Simulation summary

At the r2SCAN level, Fe7InN2 in Fm-3m shows an elastic shear modulus of 76 GPa and a Young's modulus (Y) of 201 GPa.
According to r²SCAN+U, alpha-VO(SO4) has an elastic shear modulus of 49 GPa and a Young's modulus (Y) of 112 GPa.
At the r²SCAN+rVV10 level, Ba7Tl3O2 in Cmmm, orthorhombic shows an elastic shear modulus of 19 GPa and a Young's modulus (Y) of 48 GPa.
At the r2SCAN level, CaAl2O4 in P21/m, monoclinic shows an elastic shear modulus of 100 GPa and a Young's modulus (Y) of 251 GPa.
At the r2SCAN level, K4CdAs2 in R-3m, rhombohedral shows an elastic shear modulus of 8 GPa and a Young's modulus (Y) of 20 GPa.
According to r2SCAN, La3Si in Pnma, orthorhombic has an elastic shear modulus of 19 GPa and a Young's modulus (Y) of 47 GPa.
According to r2SCAN, Gd7Pt2Te2 in Imm2, orthorhombic has an elastic shear modulus of 26 GPa and a Young's modulus (Y) of 70 GPa.
At the r2SCAN level, cubic Ti2C shows an elastic shear modulus of 81 GPa and a Young's modulus (Y) of 206 GPa.
At the r²SCAN+U level, BaMg2Sb2 in P-3m1, trigonal shows an elastic shear modulus of 27 GPa and a Young's modulus (Y) of 67 GPa.
According to r2SCAN, NaCl-type SnAs has an elastic shear modulus of 43 GPa and a Young's modulus (Y) of 108 GPa.
At the r2SCAN level, MnCo3Ga4 in P4/mmm, tetragonal shows an elastic shear modulus of 72 GPa and a Young's modulus (Y) of 185 GPa.
At the r²SCAN+U level, Ca2TaMoO6 in P21/c, monoclinic shows an elastic shear modulus of 89 GPa and a Young's modulus (Y) of 228 GPa.